At the rev-vdW-DF2 level, the band of the O-H stretch of hydrogen-bonded OH bonded to Si (the lower in wavenumber of 2 such; one mode per cell) at the reacting site after the step Hf-O-H* + InMe3 → Hf-O-InMe2* + CH4 (earlier: HfCl4 binds at O-H and loses Cl as HCl, then H2O replaces the grafted group's Cl with OH, releasing HCl (three times)) on α-cristobalite SiO2(101) with 4.9 single silanols per nm² (1.6 nm² cell) (remark: not checked against measurements; the product may have lower forms) shows an out-of-plane IR intensity per cell of 410 km/mol.